At the HSE06-D3(BJ)//r²SCAN+rVV10 level, the reaction Mo(CO)6 → Mo(CO)5* + CO at a full inhibitor layer of acetic acid (bound by AcOH + OH* → C2H3O2* + H2O; 3.4 per nm²), less one molecule per cell, on a-SiO2 with an OH site density of 4.1 sites/nm² (surface cell area 1.45 nm²) (remark: not checked against measurements; one patch of a glass that a learned potential made; the slab has a lower form) shows a transition-state energy (relative to the separated reactants) of 0.71 eV, an activation barrier (from the adsorbed state) of 1.36 eV, a shift of the transition-state energy by the inhibitor (inhibited less uninhibited surface, each at its best site) of 0.45 eV, a reaction energy (from the separated reactants to the adsorbed products) of 0.43 eV and a reaction energy (from the separated reactants to the separated products) of 0.60 eV.

At the rev-vdW-DF2//r²SCAN+rVV10 level, the reaction [C4H9S]* + Ru(EtCp)2 → EtCp* + [C4H9S]Ru(EtCp) (Ru(EtCp)2 = bis(ethylcyclopentadienyl)ruthenium) at a full inhibitor layer of butanethiol (bound by BuSH → C4H9S* + ½ H2; 5.7 per nm²), less one molecule per cell, on clean ruthenium (0001) surface (surface cell area 1.57 nm²) (remark: not checked against measurements; an inhibitor lifts off the surface, over an unknown barrier; includes a rearrangement of the surface; its electronic state is in doubt; the top may be a constrained point on the way into the layer) shows a transition-state energy (relative to the separated reactants) of 2.62 eV.

According to HSE06-D3(BJ)//r²SCAN+rVV10, the reaction O-H* + Hf(NMe2)4 → O-Hf(NMe2)3* + HNMe2 (Hf(NMe2)4 = tetrakis(dimethylamido)hafnium) at a full inhibitor layer of bis(dimethylamino)dimethylsilane (bound by SiMe2(NMe2)2 + H* → SiC4H12N* + C2H7N; 1.8 per nm²) on amorphous Al2O3 with 7.2 OH per nm² (1.11 nm² cell) (remark: not checked against measurements; one patch of a glass that a learned potential made; the slab has a lower form; the top may be a constrained point on the way into the layer) has a transition-state energy (relative to the separated reactants) of -0.25 eV and an activation barrier (from the adsorbed state) of 0.43 eV.

At the PBE0-D3(BJ) on r²SCAN+rVV10 geometries level, the reaction Si-OH + NH3 → Si-NH2 + H2O of one molecule with one Si-OH bond in amorphous SiO2 (OH/Si = 1/6, modeled as Si36O75H6) (for a single site chosen for its low-energy transition state, bond length 1.61 Å, the Si under attack bound to 4 O and the departing O to 1 H and 1 Si at 131° to that bond) (remark: barely checked against measurements; the glass is a bond-switching model; other bonds change too; probably about 0.2 eV too low, to judge by coupled cluster on molecules; the highest of 2 saddles) shows a transition-state energy (relative to the free gas and the empty glass) of 0.84 eV and an activation barrier (from the molecule's lowest state beside the bond) of 1.11 eV.

At the rev-vdW-DF2//r²SCAN+rVV10 level, the reaction O-H* + Hf(NMe2)4 → O-Hf(NMe2)3* + HNMe2 (Hf(NMe2)4 = tetrakis(dimethylamido)hafnium) at a full inhibitor layer of (dimethylamino)trimethylsilane (bound by SiMe3(NMe2) + H* → SiC3H9* + C2H7N; 2.0 per nm²), less one molecule per cell, on OH/NH-covered β-Si3N4(0001), with 6.0 OH nm⁻² and 6.0 NH nm⁻² (surface cell area 1.50 nm²) (remark: not checked against measurements; from a constrained structure, not a true saddle; the slab has a lower form) shows a transition-state energy (relative to the separated reactants) of -1.01 eV, an activation barrier (from the adsorbed state) of 0.08 eV and a shift of the transition-state energy by the inhibitor (inhibited less uninhibited surface, each at its best site) of -0.14 eV.

According to optB88-vdW//r²SCAN+rVV10, the reaction Hf(NMe2)4 → Hf(NMe2)3* + NMe2* (Hf(NMe2)4 = tetrakis(dimethylamido)hafnium) at a full inhibitor layer of butanal (bound by butanal → C4H7O* + ½ H2; 5.9 per nm²) on clean molybdenum (110) surface (surface cell area 1.54 nm²) (remark: not checked against measurements; from a constrained structure, not a true saddle) has a transition-state energy (relative to the separated reactants) of 5.09 eV, an activation barrier (from the adsorbed state) of 5.86 eV and a shift of the transition-state energy by the inhibitor (inhibited less uninhibited surface, each at its best site) of 7.84 eV.

At the optB88-vdW//r²SCAN+rVV10 level, the reaction WCl5 → WCl4* + Cl* at a full inhibitor layer of (dimethylamino)trimethylsilane (bound by SiMe3(NMe2) → SiC5H14N* + ½ H2; 2.0 per nm²) on clean tungsten (110) surface (surface cell area 1.48 nm²) (remark: not checked against measurements; from a constrained structure, not a true saddle; the inhibitors move aside, over an unknown barrier) shows a transition-state energy (relative to the separated reactants) of -4.28 eV and an activation barrier (from the adsorbed state) of 0.44 eV.

At the rev-vdW-DF2//r²SCAN+rVV10 level, the reaction HfCl4 → HfCl3* + Cl* at a full inhibitor layer of butylamine (bound by BuNH2 + OH* → C4H10N* + H2O; 4.2 per nm²) on a-HfO2 with an OH site density of 6.7 sites/nm² (surface cell area 1.19 nm²) (remark: not checked against measurements; from a constrained structure, not a true saddle; one patch of a glass that a learned potential made; other bonds change too) shows a transition-state energy (relative to the separated reactants) of -1.39 eV and a shift of the transition-state energy by the inhibitor (inhibited less uninhibited surface, each at its best site) of 0.37 eV.

According to r²SCAN+rVV10, the reaction [C4H9S]* + Ru(tmm)(CO)3 → [C4H9S]Ru(tmm)(CO)2* + CO (Ru(tmm)(CO)3 = tricarbonyl(trimethylenemethane)ruthenium) at a full inhibitor layer of butanethiol (bound by BuSH + OH* → C4H9S* + H2O; 2.7 per nm²) on a-TiO2 with an OH site density of 4.1 sites/nm² (surface cell area 1.46 nm²) (remark: not checked against measurements; from a constrained structure, not a true saddle; one patch of a glass that a learned potential made) has a transition-state energy (relative to the separated reactants) of 0.67 eV and an activation barrier (from the adsorbed state) of 1.43 eV.

According to PBE0-D3(BJ) on r²SCAN+rVV10 geometries, the reaction B-O + H2O → B-OH + H-O of one molecule with one B-O bond in B-doped silica glass with B/Si = 4/15 (simulated as Si30B8O72) (single site picked for low TS energy, d(B–O) = 1.37 Å, attacked B coordination 3 O, leaving O coordination 1 B + 1 Si, ∠B–O–Si = 124°) (remark: barely checked against measurements; the glass is a bond-switching model; probably about 0.2 eV too low, to judge by coupled cluster on molecules) has a transition-state energy (relative to the free gas and the empty glass) of 0.35 eV and an activation barrier (from the molecule's lowest state beside the bond) of 0.84 eV.

According to r²SCAN+rVV10, the reaction Si-C + CH3OH → Si-OCH3 + H-C of one molecule with one Si-C bond in a-SiCN:H with 39 at.% H (modeled as Si36N22C28H54) (arithmetic mean across 3 typical bonds) (remark: barely checked against measurements; the glass is a bond-switching model; probably about 0.2 eV too low, to judge by coupled cluster on molecules; many such bonds gave no path) has a transition-state energy (relative to the free gas and the empty glass) of 2.51 eV and an activation barrier (from the molecule's lowest state beside the bond) of 3.07 eV.

At the r²SCAN+rVV10 level, the reaction [C6H6N]* + Ru(EtCp)2 → EtCp* + [C6H6N]Ru(EtCp) (Ru(EtCp)2 = bis(ethylcyclopentadienyl)ruthenium) at a full inhibitor layer of aniline (bound by aniline + OH* → C6H6N* + H2O; 3.6 per nm²), less one molecule per cell, on OH-covered wurtzite CoO(0001) (5.7 bridging OH/nm²) as a model for the native oxide on Co (surface cell area 1.40 nm²) (remark: not checked against measurements; from a constrained structure, not a true saddle) shows a transition-state energy (relative to the separated reactants) of 2.14 eV and an activation barrier (from the adsorbed state) of 3.23 eV.